DFT results

Within PBEsol, AgAu2InSn2 [No. 115] is found to have a formation energy of -0.16 eV/atom.